Computed values

According to DFT-r2SCAN, a (11-20)-oriented surface of In2Ca [P63/mmc] (7.3 Å film) has a vacuum work function of 3.85 eV.